* Si0.5Ge0.5(100)-2×1 capped with one Cl per dimer atom, etch step H(g) → H (on its neighbour Si), with the surface's Ge-Si parted (the first reaction of H• near the Ge-Si dimer bond of (*Si)2(*SiCl)GeCl), near the site: one Si atom starts bonded to Cl at 2.04, Ge at 2.38, Ge at 2.39, Ge at 2.46 Å, 1.22 nm² cell: rev-vdW-DF2//r2SCAN+rVV10 (remark: not checked against measurements; its electronic state is in doubt; one random arrangement of the alloy) energy of reaction, separated reactants to product -1.30 eV